Computed values

Compound & Symmetry & Case & Theory & Density of states within about 0.4 eV of the Fermi level [states/eV per atom] \\
\hline
Pd$_{5}$SnGe & P4/mmm, #123 & neutral Pd monovacancy (12-fold site), 28-atom cell & GGA-PBEsol & 0.252 \\
Pt$_{5}$PdZn$_{2}$ & Pbam, #55 & - & LDA & 0.809 \\